Task: estimate the r2SCAN shifted to the HSE06 gap+SOC result for rhombohedral CsAtCl₆ (space group R3̄m).
Answer: refractive index at long wavelengths 2.20, electronic permittivity 4.84, refractive index at 589 nm 2.77, birefringence at long wavelengths 0.095, birefringence at 589 nm 0.159 and onset of direct absorption at 1 per μm 2.09 eV

Q: What does r²SCAN give for triclinic PbMoO₆Se (space group P1̄)?
A: The elastic constant (C11) is 74.6 GPa, the elastic constant (C12) is 50.2 GPa, the elastic constant (C13) is 22.4 GPa, the elastic constant (C22) is 158 GPa, the elastic constant (C23) is 35.2 GPa and the elastic constant (C33) is 55.8 GPa.